First-principles data

Formula	Space group	System	Method	Remark	Result
p(2×1)-O/Mo(110) (0.5 ML, threefold hollow)	-	Cl atom (bonded to Ti, and to 3 Mo of the surface) of intact adsorbed TiCl4, adsorption density 0.89 nm⁻²	r2SCAN ΔSCF on r2SCAN+rVV10 geometries	not checked against measurements; partly dissociated, with a bond stretched by over 18%; at best metastable, as a reacted form is lower	Cl 2p3/2 XPS chemical shift referenced to Cl bonded to Ti in the free TiCl4 molecule after addition of the adsorbate-free surface's work function -1.86 eV; Cl 2p3/2 initial-state shift vs. Ti-bound Cl in TiCl4(g), adsorbate-free surface work function added 0.71 eV; screening term in ΔEB(Cl 2p3/2) relative to Ti-bound Cl in TiCl4(g), with the adsorbate-free work function φ added to the Fermi-referenced EB -2.57 eV
surface-fluorinated monoclinic HfO2(-111) (F coverage: 18.3 atoms/nm²)	-	reaction HfH2* + 2 F* → Hf vacancy + HfH2F2(g) at a top Hf atom (originally bonded to already come out onto the surface, 6.3 Å from its site, and has 6 F), restructured surface, 1.31 nm² supercell	RPBE//r2SCAN+rVV10	not checked against measurements; the surface has many rebuilt forms, and lower ones may exist; the surface is metastable, as it has a lower form	etch product desorption energy 0.84 eV
a-HfO2 slab with 6.7 surface OH per nm²	-	bis(cyclopentadienyl)dimethylhafnium adsorbed on a full inhibitor layer of (dimethylamino)trimethylsilane (bound by SiMe3(NMe2) + H* → SiC3H9* + C2H7N; 2.5 per nm²), less one molecule per cell,, surface cell area 1.19 nm²	r2SCAN+rVV10	one patch of a glass that a learned potential made	shortest H–O distance between the molecule and the surface (H in the molecule, O in the surface) 2.33 Å; vertical distance of the precursor's Hf above the undisturbed layer's highest heavy atom -0.9 Å; net QTAIM (Bader) charge of the adsorbed species 0.00 e
amorphous SiO2 surface with OH at an areal density of 4.1 nm⁻²	-	Hf atom (bonded to 4 Cl, and to 2 O of the surface) of intact adsorbed HfCl4, adsorption density 0.69 nm⁻²	PBEsol ΔSCF on r2SCAN+rVV10 geometries	not checked against measurements; one small patch, and a learned potential made the glass; the surface is metastable, as it has a lower form; less sure for a transition metal in a compound	Hf 4f7/2 BE shift from Hf with 4 bonded Cl neighbors in HfCl4 vapor -1.35 eV
hydroxylated wurtzite ZnO(0001) with 5.6 bridging OH per nm², after replacing 3.7 OH per nm² by F	-	reaction OH(surface) + 1/2 F2(g) → F(surface) + 1/2 O2(g) + 1/2 H2(g), 1.08 nm² supercell	HSE06//r2SCAN+rVV10	not checked against measurements; the polar slab has an unscreened field	mean energy change of the reaction on going from zero to this coverage -0.75 eV
Si	Fd-3m	ordered alloy with Mg on 1 of 16 Si sites, neutral Si15Mg cell of symmetry F-43m, in shear on (111) along [11-2], other stresses relaxed	DFT (PBEsol)	not checked against measurements; the pure host may fail in another way; the functionals may not fail in the same way; earlier instabilities weren't tested	change in ideal shear strength relative to the pure host -81.4 %
junction with 4 monolayers of bcc Mo(110) between two fcc Ir(111) electrodes	-	bottom/middle/top, surface cell ratio 15:14:15, ε_max = 1.4%, in-plane rotation of close-packed rows between adjacent crystals 11° (lower interface), 11° (upper interface), leads co-oriented	PBEsol + SOC + Landauer transport	the same calculation in r2SCAN missed its lab check on sharp joins of pure metals; an idealized interface	resistance–area product (RA) 1.68 fΩ m²; electron reflection coefficient R (mean) 75.1 %; Landauer conductance divided by cross-sectional area 0.4480 ×10¹⁵ S/m²
clean TiN(100) surface	-	tricarbonyl(2,3-dimethylbutadiene)ruthenium adsorbed on a full inhibitor layer of pyridine (bound by pyridine → C5H4N* + ½ H2; 4.5 per nm²), surface cell area 1.78 nm²	r2SCAN+rVV10	not checked against measurements; its electronic state is in doubt	molecular adsorption energy, E(surface + molecule) − E(surface) − E(molecule) -0.52 eV
clean Ru(0001)	-	ordered monolayer of the thiol C11H24S (R-SH → RS* + ½ H2, R = undecyl), areal density 5.29 nm⁻², 1-molecule supercell	rev-vdW-DF2	this kind of calculation missed its lab check	molecular layer thickness, taken as the vertical distance from the uncoated surface's top atom to the layer's top atom, H not counted 16.1 Å
amorphous indium zinc oxide with an atomic In:Zn ratio of 1:2	-	O atom (bonded to 1 In and 3 Zn; 2.62 Å from the defect) at an O vacancy holding one H (charge +1; as H on metal; the missing O was bonded to 1 In and 3 Zn; nearest metals Zn at 1.6 Å, Zn at 2.3 Å, In at 2.3 Å, Zn at 2.9 Å and Zn at 3.6 Å)	DFT (r2SCAN)	not checked against measurements; a learned potential made the glass; includes a lasting rearrangement of the glass; without the cell's charged background, about 0.2 eV higher per unit of positive charge; with the core hole its sign may differ	O 1s BE shift (initial state only) vs. mean O BE of the defect-free film -0.10 eV; initial-state oxygen 1s core-electron binding energy minus that of the same atom without the defect -0.17 eV
one Ru atom on an unsupported 1H-MoS2 monolayer in which a single Mo is replaced with Nb	-	-	r2SCAN+rVV10	not checked against measurements; assumes that the spin changes freely	permeation barrier across the sheet, referenced to the landing site 3.36 eV
the gas-phase reaction Hf(OMe)3(OtBu) → Hf(OMe)2(OtBu) + OMe	-	-	ωB97M(2)//PBE0-D3(BJ)	not checked against measurements	bond dissociation enthalpy (BDE) at 298 K 485.1 kJ mol⁻¹
gas-phase reaction WOF2 → WOF + F	-	-	CCSD(T)//PBE0-D3(BJ)	-	molar enthalpy of reaction at 298 K 584.8 kJ mol⁻¹
gas-phase electron-impact dissociative ionization e + TaH2Cl2 → TaH2Cl⁺ + Cl + 2e	-	-	ωB97M-V//ωB97X-D3(BJ)	not checked against measurements	thermodynamic threshold (T = 0 K) 12.79 eV
aqueous-phase Ta–O bond scission by HF + H3O⁺ in the Ta2O5 model cluster TaO(OH)2-OTaO(OH)2	-	microsolvated by 3 additional H2O, c(preassociated etchant) = 1 mol/L, entering ligand first adds to the metal center	ωB97M-V/C-PCM//B3LYP-D4	this method missed its lab check; includes the metal's uptake of water; the metal may hold too few waters; forms with a further bridge, which can be much lower, were left out	Gibbs free energy change from the separated reactants to the product complex at 25 °C -127.2 kJ mol⁻¹
AlN(10-10) slab with a single H adsorbed on every top-layer N and a single NH2 on every top-layer Al	-	band of the Al-N stretch of NH2 bonded to Al (mixed with the motion of the slab's own bonds; 2 modes per cell) at the reacting site before the step N-H* + HfCl4 → N-HfCl3* + HCl, 0.9 nm² surface cell	DFT (PBEsol)	not checked against measurements; rough, from few k-points	IIR per cell (in-plane, x + y) 28 km/mol
amorphous InGaZnO4 surface with OH at an areal density of 6.9 nm⁻²	-	C atom (bonded to H and 2 C; one of 4 alike) of intact adsorbed InCp, adsorption density 0.86 nm⁻²	PBEsol ΔSCF on r2SCAN+rVV10 geometries	not checked against measurements; one small patch, and a learned potential made the glass; the surface is metastable, as it has a lower form; partly dissociated, with a bond stretched by over 18%	core-level C 1s binding-energy shift (relative to C bonded to H, 2 C and In in gaseous InCp) -1.42 eV
tetragonal (P42/nmc) Hf0.5Zr0.5O2 with Al on 6.25% of the cation sites and compensating vacancies on 1.56% of the O sites	-	clamped to the polar phase's (111) plane at -3% biaxial strain, in its own lowest orientation, one quasi-random Hf15Zr15Al2O63 cell	DFT (r2SCAN)	not checked against measurements; the tetragonal cell is distorted, and is tetragonal only on average	average high-frequency dielectric constant ε∞ 4.67
MgCl2 (10-14)	-	reaction Mg* + 2 Cl* + THF(g) → Mg vacancy + MgCl2(THF)(g) at a top Mg atom (originally bonded to 5 Cl), 1.56 nm² supercell	HSE06-D3(BJ)//r2SCAN+rVV10	not checked against measurements	overall reaction energy per removed atom 2.16 eV
rocksalt-structured AlN with substitutional In at a cation fraction of 33.3%	-	cell and ions relaxed to zero stress, single Al32In16N48 SQS cell	DFT (PBEsol)	the same calculation in r2SCAN+rVV10 missed its lab check	energy above the wurtzite phase 469.3 meV per formula unit
amorphous Ga-Zn oxide (Ga:Zn = 1:2)	-	O atom (bonded to 3 Ga; 2.84 Å from the defect) at interstitial H (charge +1; as a hydroxyl; nearest metals Zn at 2.3 Å, Ga at 2.4 Å, Ga at 2.8 Å, Zn at 3.0 Å and Zn at 3.1 Å)	DFT (r2SCAN)	such values missed their lab check; a learned potential made the glass; includes a lasting rearrangement of the glass	¹⁷O quadrupole coupling C_Q (eQV_zz/h) 4.68 MHz; EFG tensor asymmetry 0.21
amorphous In-Ga-Zn oxide (In:Ga:Zn = 4:2:3)	-	O atom (bonded to 2 In and 1 Ga; 3.76 Å from the defect) at an O vacancy holding one H (charge -1; as H on metal; the missing O was bonded to 1 In, 1 Ga and 1 Zn; nearest metals Zn at 1.8 Å, In at 1.8 Å, In at 2.8 Å, In at 2.9 Å and Ga at 3.1 Å)	HSE06 on r2SCAN geometries	such values missed their lab check; a learned potential made the glass; metals trap two of the electrons, and in HSE06 such forms are almost never as stable as charge +1	¹⁷O quadrupole coupling C_Q (eQV_zz/h) 6.39 MHz
reaction CrO2F2(g) + e⁻ → CrOF2⁺(g) + O⁻(g) + e⁻	-	-	CCSD(T)//ωB97X-D3(BJ)	not checked against measurements; some of this molecule's thresholds have a large triples correction; spin-contaminated	thermodynamic threshold (T = 0 K) 14.29 eV
clean W(110)	-	MoOF4 adsorbed on a full inhibitor layer of bis(dimethylamino)dimethylsilane (bound by SiMe2(NMe2)2 → SiC4H12N* + C2H6N*; 1.3 per nm²), 1.48 nm² supercell, gas pressure 10 Pa	transition-state theory on optB88-vdW//r2SCAN+rVV10	not checked against measurements; with estimated vibrations	log10 θeq of the intact molecule at 400 °C, neglecting reactions -3.4
wurtzite gallium mononitride	-	nearest-neighbor Al_{Ga}–V_{Ga} pair, charge -1, spin 1, about C1 symmetry, nucleus: Ga with 4 N at 1.92 to 1.96 Å, 1.92 Å from the atom with the most spin, the 3rd highest in isotropic coupling's size of 3 such	r2SCAN on HSE06 geometries	the isotropic part lacks core polarization; in a test radical the isotropic part was over 25% off the all-electron value	⁶⁹Ga isotropic hyperfine coupling -49.3 MHz; ⁶⁹Ga anisotropic hyperfine parameter b (A∥ = a + 2b) 0.64 MHz
gallium sesquioxide	C2/m, #12	β-gallia structure, lattice parameters b < c < a, monoclinic angle 104°, uniaxially strained normal to the (100) plane, laterally clamped	RPBE	past the first instability in r2SCAN	true stress at 9% tensile strain 7.43 GPa
α-Al2O3 (0001) (hydroxylated, bridging OH: 15.3 nm⁻²)	-	I atom (in H2ISi; bonded to Si; accepting an H bond from O) of the adsorbed product of the step O-H* + SiH2I2 → O-SiH2I* + HI, adsorption density 0.73 nm⁻²	HSE06 ΔSCF on r2SCAN+rVV10 geometries	not checked against measurements; the product may have lower forms	I 3d5/2 CLS vs. Si-bonded I in gas-phase SiH2I2 -2.36 eV
SiH3(NMe2) adsorbed on bare cubic TaN(100), distorted	-	adsorbed without dissociation, 0.65/nm²	vdW-DF2	the same calculation in r2SCAN+rVV10 missed its lab check; the thin slab distorts; the surface is metastable, as it has a lower form	electronic adsorption energy ΔE_ads, exothermic negative -1.20 eV
loss of one O atom from adsorbed MoOI4 to the surface, forming MoI4* and O*, on Si-terminated MoSi2(112) in the tetragonal phase	-	-	harmonic transition-state theory on RPBE//rev-vdW-DF2	an earlier saddle may be higher	lg(k_rev/s⁻¹) at 300 °C, site-normalised, unit coverages 7.5; reactive sticking coefficient at 300 °C (log10) 0.0
SnF4 (001)	-	reaction Sn* + F* + Hacac(g) → Sn(acac)* + HF(g) at a top Sn atom (originally bonded to 6 F), 1.65 nm² supercell	RPBE//r2SCAN+rVV10	not checked against measurements	ΔE_uptake of the ligand 0.18 eV
isolated neutral Si–Au atom pair	-	lowest-energy electronic state found	scalar-relativistic r2SCAN	-	energy of the HOMO with the atoms 0.25 Å apart -4.12 eV; energy of the HOMO with the atoms 0.3 Å apart -5.13 eV; energy of the HOMO with the atoms 0.35 Å apart -5.36 eV; energy of the HOMO with the atoms 0.4 Å apart -5.53 eV; energy of the HOMO with the atoms 0.45 Å apart -5.91 eV; energy of the HOMO with the atoms 0.5 Å apart -6.49 eV
clean NiAl(110) surface	-	C atom (bonded to F, and to 2 Ni and 2 Al of the surface) of intact adsorbed CF, adsorption density 1.08 nm⁻²	r2SCAN+rVV10	at best metastable, as a reacted form is lower	C–F bond length 1.38 Å; C–Ni bond length to the surface 1.90 Å; C–Al bond length to the surface 2.16 Å; Δz above the uppermost heavy atom of the adsorbate-free surface 0.9 Å